{"formula": "H penetration into Mo(100)", "case": "1.3 hydrogen atoms nm⁻², surface to subsurface (depth ≤ 2.15 Å), most stable site in each region", "xc": "rev-vdW-DF2", "remark": "this method missed its lab check; rough, as the saddle is mainly a motion of other atoms", "zero-point energy (ZPE) contribution to the activation barrier [eV]": -0.02, "pre-exponential factor at 300 °C [s⁻¹]": 7.6e+12}